methylated amorphous SiO2 (a model of SiOCH), with 2.8 Si-CH3 and 1.4 OH per nm², reaction O-H* + Ta(NMe2)5 → O-Ta(NMe2)4* + HNMe2 (Ta(NMe2)5 = pentakis(dimethylamido)tantalum), 1.45 nm² cell by optB88-vdW//r2SCAN+rVV10 (remark: r2SCAN+rVV10 missed its lab check on barriers; one patch of a glass that a learned potential made; the slab may have a lower form) → activation barrier (from the adsorbed state) 0.05 eV, transition-state energy (relative to the separated reactants) -1.16 eV
Si(100)-(2×1) passivated with one F per dimer atom (two per dimer), etch step F2(g) → F (on a further Si) + F (on a further Si and a further Si), with the surface's Si-Si parted (the first reaction of F2 near the Si-Si back bond of (*Si)SiF3; once the site has reacted with 2 F2), 1.18 nm² cell by RPBE//r2SCAN+rVV10 (remark: r2SCAN+rVV10 missed its lab check on barriers; a lower path may exist; another bond may react more easily; the saddle may be that of another motion) → activation barrier (from the adsorbed state) 0.30 eV, transition-state energy (relative to the separated reactants) 0.42 eV, reverse barrier 5.17 eV, overall barrier (largest rise from any state to a later one) 0.42 eV
Si(001)-(2×1):H with a single Ge atom directly beneath the reaction site, reaction SiCl2(g) + H* → SiHCl2* (insertion in a surface bond) at a surface Si atom, 2.36 nm² cell by RPBE//r2SCAN+rVV10 (remark: not checked against measurements) → activation barrier (from the adsorbed state) 0.44 eV, transition-state energy (relative to the separated reactants) 0.72 eV, reverse barrier 1.90 eV, overall barrier (largest rise from any state to a later one) 0.72 eV
glassy Si3N4, reaction Si-N + NH3 → Si-NH2 + H-N of one molecule with one Si-N bond, at one 1.74 Å bond picked as typical, with the attacked Si bonded to 4 N, and the leaving N to 3 Si at angles of 118° and 124° to the bond by rev-vdW-DF2 on r2SCAN+rVV10 geometries (remark: barely checked against measurements; a learned potential made the glass; other bonds change too; probably about 0.2 eV too low, to judge by coupled cluster on molecules; the highest of 2 saddles; includes the molecule's move from another atom, where it may react more easily; the attacked bond doesn't fully break; a higher saddle may lie on the way) → activation barrier (from the molecule's lowest state beside the bond) 1.31 eV